crystal & space group & case & method & lattice constant a [Å] & lattice constant c [Å] & mean distance from the doped site to its 11 nearest neighbours [Å] & change in volume per atom [%] \\
\hline
hexagonal Ga$_3$Ti$_7$Hf$_3$Sb$_3$ & P$\bar{6}$2m & Ge atom occupying a Sb lattice site (GeSb), 1 in 6 & r2SCAN & 7.923 & 5.341 & 2.820 & -1.176 \\